Formula	Space group	Theory	Result
monoclinic C9H12N2O2S	No. 4	r²SCAN+rVV10	elastic modulus c46 -1.6 GPa
trigonal Sc2Ir3Ga	No. 164	r2SCAN	elastic modulus c11 334 GPa; elastic modulus c12 133 GPa; elastic modulus c13 130 GPa; elastic modulus c33 342 GPa; elastic modulus c44 93.8 GPa; elastic modulus c14 7.8 GPa
monoclinic CaMnF5	No. 15	r²SCAN+U	elastic modulus c11 166 GPa; elastic modulus c12 26.0 GPa; elastic modulus c13 54.1 GPa; elastic modulus c22 137 GPa; elastic modulus c23 63.6 GPa; elastic modulus c33 93.3 GPa
orthorhombic BaScF5	No. 71	r2SCAN	elastic modulus c44 5.2 GPa; elastic modulus c55 2.5 GPa; elastic modulus c66 34.2 GPa